1. interstitially incorporated Pt in amorphous Si₃N₄, EF at midgap: r2SCAN meta-GGA (remark: not checked against measurements; a learned potential made the glass; the guest binds to a flaw of the glass in some cells) most stable charge state 0.00 e
2. interstitially incorporated Ag in amorphous LaAlO₃, EF at midgap: PBEsol on r2SCAN geometries (remark: not checked against measurements; a learned potential made the glass) most stable charge state 1 e
3. gallium arsenide (F4̄3m, no. 216), Ni_i at the Ga core of the perfect 60° dislocation, Burgers vector 1/2⟨110⟩, line along ⟨110⟩, glide plane (111), core structure: glide set, with a 5/7 ring and a single period, one defect per 16.0 Å of line: HSE06 on r2SCAN geometries (remark: not checked against measurements) most stable charge state at the dislocation core with the Fermi level at mid-gap 0.00 e, stable q (bulk site, EF − EV = Eg/2) 0.00 e, 0/-2 charge-state transition energy at the dislocation core, referenced to the bulk valence band edge 1.02 eV, +1/0 charge-state transition energy in the bulk crystal, away from the dislocation, referenced to the bulk valence band edge 0.60 eV
4. aluminum nitride (P6₃mc, no. 186), P replacing N at a screw-type threading dislocation with a c-type Burgers vector, screw dislocation, b = [0001], line parallel to b, lowest-energy core configuration found, 1 defect per 10.0 Å of dislocation length: HSE06 on r2SCAN geometries (remark: not checked against measurements) most stable charge state at the dislocation core with the Fermi level at mid-gap 0.00 e, stable q (bulk site, EF − EV = Eg/2) 0.00 e, +2/0 charge-state transition energy at the dislocation core, referenced to the bulk valence band edge 2.64 eV, +2/+1 charge-state transition energy in the bulk crystal, away from the dislocation, referenced to the bulk valence band edge 0.08 eV, +1/0 charge-state transition energy in the bulk crystal, away from the dislocation, referenced to the bulk valence band edge 0.91 eV
5. an extra Li atom in amorphous GeSe, Fermi level at mid-gap: r2SCAN meta-GGA (remark: not checked against measurements; a learned potential made the glass) most stable charge state 1 e
6. interstitially incorporated Ni in amorphous HfAl₂O₅, EF at midgap: HSE06 on r2SCAN geometries (remark: not checked against measurements; a learned potential made the glass) most stable charge state 2 e
7. an extra W atom in organosilicate glass (SiCOH) with one methyl group to each Si, Fermi level at mid-gap: HSE06 on r2SCAN geometries (remark: not checked against measurements; the glass is a bond-switching model; no lower charge was tried) most stable charge state 0.00 e
8. interstitially incorporated Mo in amorphous Hf₂Si₂O₅N₂, EF at midgap: PBEsol on r2SCAN geometries (remark: not checked against measurements; a learned potential made the glass) most stable charge state 2 e
9. gallium phosphide (F4̄3m, no. 216), zinc interstitial at the P-core Lomer edge dislocation, Burgers vector 1/2⟨110⟩, line along ⟨110⟩, glide plane (001), core structure: 5/7 ring, one defect per 15.4 Å of line: HSE06 on r2SCAN geometries (remark: not checked against measurements; the crystal between the cell's cores is strongly sheared) most stable charge state at the dislocation core with the Fermi level at mid-gap 0.00 e, stable q (bulk site, EF − EV = Eg/2) 2 e, +2/0 charge-state transition energy at the dislocation core, referenced to the bulk valence band edge 0.42 eV, 0/-2 charge-state transition energy at the dislocation core, referenced to the bulk valence band edge 1.17 eV, +2/0 charge-state transition energy in the bulk crystal, away from the dislocation, referenced to the bulk valence band edge 1.26 eV
10. silicon (Fd3̄m, no. 227), interstitial tungsten atom at a 90° Shockley partial dislocation, Burgers vector 1/6⟨112⟩, line along ⟨110⟩, glide plane (111), core structure: glide set, with the single-period reconstruction, one defect per 15.4 Å of line: HSE06 on r2SCAN geometries (remark: not checked against measurements) most stable charge state at the dislocation core with the Fermi level at mid-gap 0.00 e, stable q (bulk site, EF − EV = Eg/2) 0.00 e, +1/0 charge-state transition energy at the dislocation core, referenced to the bulk valence band edge 0.31 eV, +1/0 charge-state transition energy in the bulk crystal, away from the dislocation, referenced to the bulk valence band edge 0.37 eV
11. aluminum antimonide (F4̄3m, no. 216), H_i at the 30° Sb-core Shockley partial, Burgers vector 1/6⟨112⟩, line along ⟨110⟩, glide plane (111), core structure: glide set, with its core atoms paired along the line, one defect per 17.5 Å of line: HSE06 on r2SCAN geometries (remark: not checked against measurements) most stable charge state at the dislocation core with the Fermi level at mid-gap -1 e, stable q (bulk site, EF − EV = Eg/2) -1 e, +1/-1 charge-state transition energy in the bulk crystal, away from the dislocation, referenced to the bulk valence band edge 0.69 eV
12. silicon carbide (F4̄3m, no. 216), substitutional Cr on the Si site at the C-core 90° Shockley partial, Burgers vector 1/6⟨112⟩, line along ⟨110⟩, glide plane (111), core structure: glide set, with the double-period reconstruction, one defect per 12.3 Å of line: HSE06 on r2SCAN geometries (remark: not checked against measurements) most stable charge state at the dislocation core with the Fermi level at mid-gap 0.00 e, stable q (bulk site, EF − EV = Eg/2) 0.00 e, 0/-1 charge-state transition energy at the dislocation core, referenced to the bulk valence band edge 1.75 eV, +1/0 charge-state transition energy in the bulk crystal, away from the dislocation, referenced to the bulk valence band edge 0.12 eV
13. interstitially incorporated Co in amorphous ZnSnO₃, EF at midgap: DD-PBE0 on r2SCAN geometries (remark: not checked against measurements; a learned potential made the glass) most stable charge state 3 e
14. an extra Mo atom in borophosphosilicate glass with three B and two P to 14 Si, Fermi level at mid-gap: r2SCAN+rVV10 on r2SCAN geometries (remark: not checked against measurements; the glass is a bond-switching model; no lower charge was tried) most stable charge state 0.00 e
15. aluminum arsenide (F4̄3m, no. 216), Al-site Fe in the core of the 90° Al-core Shockley partial, Burgers vector 1/6⟨112⟩, line along ⟨110⟩, glide plane (111), core structure: glide set, with the double-period reconstruction, one defect per 16.1 Å of line: HSE06 on r2SCAN geometries (remark: not checked against measurements) most stable charge state at the dislocation core with the Fermi level at mid-gap 1 e, stable q (bulk site, EF − EV = Eg/2) -1 e, 0/-1 charge-state transition energy in the bulk crystal, away from the dislocation, referenced to the bulk valence band edge 0.82 eV
16. extra Au atom in organosilicate glass (SiCOH) with CH₂ as a quarter of its bridges, EF at midgap: HSE06 on r2SCAN geometries (remark: not checked against measurements; the glass is a bond-switching model; no lower charge was tried) most stable charge state -1 e